Q: What does r²SCAN+rVV10 give for free-standing monolayer h-BN with a single B vacancy, at 4% biaxial tension (supercell containing 71 atoms, periodic in-plane)?
A: The HOMO level (vacuum level = 0) is -6.18 eV and the lowest unoccupied molecular orbital (LUMO) energy with respect to vacuum is -4.76 eV.

Q: What does r²SCAN ΔSCF give for an In atom (neighbours O at 2.12, 2.13, 2.15, 2.20 and 2.23 Å; nearest metal Zn at 3.11 Å; 3.04 Å from the defect) at interstitial H (charge +1; as a hydroxyl; nearest metals In at 2.6 Å, Zn at 2.6 Å, In at 2.7 Å, In at 2.9 Å and In at 3.0 Å) in a-In-Zn-O (cation ratio In:Zn = 1:1) (remark: not checked against measurements; a learned potential made the glass; includes a lasting rearrangement of the glass; without the cell's charged background, about 0.2 eV higher per unit of positive charge)?
A: The ΔE$_{B}$(In 3d) with respect to the pristine-film In average is 0.13 eV.

Task: estimate the B3LYP-D4/C-PCM with no outer waters result for [In(C$_{10}$H$_{12}$N$_{2}$O$_{8}$)(OH)]²⁻ in aqueous solution (distorted capped trigonal prismatic, singlet, ligand bound by 2 amine N and 4 carboxyl O; ligand, in any protonation state: ethylenediaminetetraacetate).
Answer: d(O–H) of the most positively charged hydrogen 0.968 Å, E$_{ZPE}$ 657.4 kJ mol⁻¹ and In coordination number 7

Q: What does DFT-PBEsol give for Te at the Σ5 (210)[001] symmetric tilt grain boundary in fcc Ag (one solute atom per 0.75 nm²) (remark: only its sign in r2SCAN was checked against measurements)?
A: The change in ideal work of separation per segregant atom, Rice-Wang thermodynamic model, segregant remaining at its as-fractured site (negative if embrittling) is -0.52 eV.

Task: estimate the CCSD(T)//ωB97X-D3(BJ) result for the gas-phase dissociation NHCl → NCl + H (remark: not checked against measurements).
Answer: dissociation energy at 0 K 3.29 eV

Q: What does RPBE//rev-vdW-DF2 give for the reaction CH3CH2OH* → CH2CH2OH* + H* on Ir(111) precovered with 11.6 F per nm² (1.03 nm² cell) (remark: not checked against measurements)?
A: The reaction energy relative to isolated adsorbed species, without coadsorbate interactions is 0.20 eV.

Q: What does HSE06 on r²SCAN geometries give for a hydroxyl's O at interstitial H (charge +1) in low-density non-crystalline InGaZnO$_{4}$ (mass density 5.24 g/cm³) (remark: such values missed their lab check; a learned potential made the glass; some sites aren't minima in HSE06; some sites include a lasting rearrangement of the glass)?
A: The average absolute ¹⁷O quadrupole coupling constant C_Q for 31 sites is 6.36 MHz, the ¹⁷O C_Q magnitude (min of 31 sites) is 5.05 MHz, the 31-site maximum of the magnitude of C_Q = eQV_zz/h for O-17 is 7.75 MHz, the standard deviation (1σ) of the magnitude of the ¹⁷O quadrupolar coupling constant C_Q over 31 sites is 0.74 MHz, the absolute value of C_Q(¹⁷O), averaged over the 5 sites with 1 Ga + 1 Zn coordination is 6.99 MHz and the size of the quadrupole coupling C_Q of ¹⁷O (mean over the 4 sites where it's bonded to 2 In) is 6.71 MHz.

Q: What does r²SCAN on HSE06 geometries give for a complex of a nitrogen substitutional on oxygen and an oxygen-site vacancy in beta-gallium sesquioxide (charge 0, spin 1/2, on the O site with 3 Ga at a mean 1.91 Å and the O site with 4 Ga at a mean 2.01 Å, about Cs symmetry, nucleus: O with 3 Ga at 1.84 to 1.95 Å, 3.25 Å from the atom with the most spin, mean of 2 alike) (remark: this charge is never the stable one)?
A: The e²qQ/h for ¹⁷O is 4.75 MHz and the net unpaired spin inside the atomic Voronoi polyhedron is 0.022 electrons.

Task: estimate the r²SCAN+rVV10 result for the removal of one surface atom as AsCl3(g) on GaAs (110) surface, bare before adsorption, with 8.9 × 10¹⁴ Cl atoms/cm² adsorbed (1.35 nm² surface cell) (remark: not checked against measurements; a rebuilt layer, which a real surface needn't reach; an upper bound).
Answer: lowest removal energy found among the sites, with any ligands supplied by the surface 3.43 eV

Task: estimate the ωB97M-V//ωB97X-D3(BJ) result for O⁻ formation from gaseous V(O)H$_{2}$ by electron-induced ion-pair dissociation, leaving a rearranged VH$_{2}$⁺ fragment (remark: not checked against measurements; unsure, as CCSD(T) disagrees).
Answer: thermodynamic threshold (T = 0 K) 11.33 eV

Task: estimate the r²SCAN-D4//ωB97X-D3(BJ) result for the gas-phase dissociative ionization e⁻ + AlMe2(NMe2) → AlMe(NMe2) + CH3⁺ + 2 e⁻ (remark: not checked against measurements).
Answer: thermodynamic threshold (T = 0 K) 13.43 eV

Q: What does HSE06 on r²SCAN geometries give for an In atom (bonded to 5 O and 1 H; to 5 O without the defect; 2.44 Å from the defect) at interstitial H (charge -1; as H on metal; nearest metals Zn at 1.7 Å, In at 1.8 Å, In at 2.4 Å, In at 3.1 Å and Zn at 3.6 Å) in amorphous mixed oxide of indium, gallium and zinc in the atomic proportions 2:1:2 (remark: such values missed their lab check, which had only other elements; a learned potential made the glass; usually not the lowest form at this charge)?
A: The ¹¹⁵In C_Q is -151 MHz.